formula & space group & functional & K0 [GPa] \\
\hline
TiPtO4 & #109 & SevenNet-0 (machine-learned potential) & 205 \\